DFT results

[HSE06 hybrid DFT] YAuCuIn (F-43m): calculated Eg = 0.00 eV
[DFT-LDA] Rb2LiVBr6 (P-3m1): N(E) within ~0.4 eV of EF = 0.398 states/eV per atom, spin polarization around the Fermi energy = 100 %, max. atomic spin moment ms = 2.029 Bohr magnetons
[r²SCAN+D3(BJ)-ATM] BaSrGe3 (Cmcm), (100) surface, 9.7 Å film: N(E) within ~0.2 eV of EF = 0.437 states/eV per atom
[HSE06 hybrid DFT] MgIr8, (110) film, about 12 Å thick ({100} on the underlying cubic axes), with Pt for the outermost Ir: work function = 5.30 eV
[MACE-MPA-0 (machine-learned potential)] Ca4Bi4O8IBr3 (Cm): cell volume per atom = 21.3 Å³ per atom
[rMS-RPBEl] triclinic Pb7Se6Te (P-1, No. 2), point defect V_{Se}^× (site 2 of 3), supercell of 28 atoms: calculated width of the largest electronic gap close to EF = 0.389 eV, calculated energy separation between the highest filled and lowest empty states = 0.389 eV
[HSE06 hybrid DFT] AgCa2, slab cut parallel to the (10-10) plane, around 7 angstroms thick, outermost calcium swapped out for strontium: N(E) within ~0.2 eV of EF = 0.714 states/eV per atom
[HSE06 hybrid DFT] RuPdGaAl (F-43m): N(E) within ~0.4 eV of EF = 0.279 states/eV per atom
[GGA-PBEsol] Rb5Au3O2 (Pbam), (100) surface, 7.3 Å film: CBM depth below vacuum = 1.89 eV
[PET-OMat-S (machine-learned potential)] Ag4Cu3 (I4mm), (100) surface, 4.2 Å film: surface energy = 1.10 J m-2
[vdW-DF-cx] monoclinic Ba2CuO8P2 (C2/m, No. 12) (remark: not the ground state): max. atomic spin moment ms = 0.000 Bohr magnetons
[GGA-PBEsol] tetragonal Al5NiTi (P4/mmm, No. 123), point defect Ag_{Ni}, 1/4 substitution: substitutional energy = 2.24 eV
[vdW-DF2] Hf4CN (I41md), (110) surface, 10.7 Å film: work function = 3.80 eV
[BLYP] orthorhombic Cl2H2MgO (100) surface (Pnma, No. 62), thickness t = 13.2 Å: VBM depth below vacuum = 6.76 eV
[r2SCAN meta-GGA] trigonal Fe3Ga2Nb (P-3m1, No. 164): N(E) within ~0.4 eV of EF = 0.735 states/eV per atom, spin polarization around the Fermi energy = -45.22 %, max. atomic spin moment ms = 2.639 Bohr magnetons
[GGA-PBEsol] hexagonal AsSb3Zr5 (P6_3/mcm, No. 193): N(E) within ~0.4 eV of EF = 0.550 states/eV per atom
[GGA-PBEsol] monoclinic Fe3S4V2 (Cm, No. 8): calculated Eg = 0.00 eV
[HSE06 hybrid DFT] monoclinic ordered Mg0.4Zn0.6S0.8Se0.2 (Cm, No. 8), point defect V_{S}^× (site 3 of 4), 30-atom supercell, referenced to the pure elements: formation energy E_f = 4.05 eV
[rVV10] 1T-SnSe2 (P-3m1), Na substituting for Sn, 1 in 9: substitutional energy = 0.53 eV
[DD-RSH-CAM] Cd2Zn3S2Te3 (R3m), neutral S vacancy (next to 1 Cd and 3 Zn), 30-atom cell: calculated width of the largest electronic gap close to EF = 2.140 eV, calculated energy separation between the highest filled and lowest empty states = 2.140 eV
[r²SCAN+D3(BJ)-ATM] tetragonal AgRuTi4 (P4/mmm, No. 123): cell volume per atom = 16.0 Å³ per atom
[mBEEF] tetragonal GdMn2Si2 (I4/mmm, No. 139): net magnetic moment μ = 2.27 Bohr magnetons per atom; vs measured: saturation moment per atom 0.874 μB (ThCr2Si2 type, powder, 4.2 K, at 20 kOe, Faraday method)
[HSE06 hybrid DFT] triclinic LiC2HO2 (P-1, No. 2), point defect As_{O} (site 2 of 2), 1/16 substitution (remark: doubtful: the cell isn't fully relaxed): substitutional energy = 5.53 eV
[r2SCAN meta-GGA] hexagonal HfNiP (P-6m2, No. 187), point defect Al_{Ni}, 1/12 substitution: N(E) within ~0.4 eV of EF = 0.420 states/eV per atom
[MS-PBEl] rhombohedral Co3VZr2 (R-3m, No. 166), point defect Vac_{Zr}^×, supercell of 24 atoms: N(E) within ~0.4 eV of EF = 0.823 states/eV per atom
[HISS] Mg2LaAs2, (10-11) film, about 10 Å thick (on the ordered crystal's own axes), with Bi for the outermost As: calculated Eg = 0.00 eV
[GGA-PBEsol] cubic Ba3Pd4Zn4 (100) surface (I-43m, No. 217), thickness t = 7.9 Å: work function = 3.79 eV
[r2SCAN meta-GGA] trigonal MgSnYb (P31m, No. 157), point defect V_{Sn}^× (next to 3 Mg and 6 Yb), supercell of 27 atoms (remark: doubtful): average outward breathing displacement of the defect's nearest neighbours = -0.036 Å, greatest distance moved by any host atom = 0.148 Å
[rVV10] ZrSnS2Se2 (C2/m), Sb substituting for Sn, 1 in 6: N(E) within ~0.4 eV of EF = 0.342 states/eV per atom
[HSE06 hybrid DFT] InGa2Al3P6 (C2), (100) surface, 11.7 Å film: calculated Eg = 1.92 eV
[r2SCAN meta-GGA] NbS5Se5W4, nanosheet: unit cell dimension a = 3.288 Å, unit-cell parameter b = 28.47 Å, vertical distance between the top and bottom atoms = 3.605 Å
[GGA-PBEsol] orthorhombic GeHfNi (Pnma, No. 62): cell volume per atom = 14.9 Å³ per atom